Simulation summary

At the DFT-PBEsol level, polar o-phase HfO2 (Pca21, No. 29) with anion-site fractions of 1.56% N and 1.56% H (zero stress, Hf32O62NH supercell, homogeneous switching with the polar and spacer layers exchanging roles) (remark: the same calculation in r2SCAN+rVV10 missed its lab check; another path to the same state is lower; real films switch at far lower fields) shows an intrinsic coercive field from the path's steepest slope (forward) of 17.6 MV/cm and an intrinsic coercive field from the path's steepest slope (backward) of 15.2 MV/cm. At the PBEsol ΔSCF on r2SCAN+rVV10 geometries level, a Si atom (in SiH; bonded to H, and to 3 Co of the surface) of the adsorbed product of the step SiH2* → SiH* + H* (earlier: SiH4 dissociates at its bond to H, then the fragment gives H to the face) on clean (0001) surface of cobalt (surface coverage 1.19 nm⁻²) (remark: its lab check passed, but had no case like this; the product may have lower forms) shows a core-level Si 2p3/2 binding energy (from the Fermi level, calibrated to one measured line) of 99.25 eV.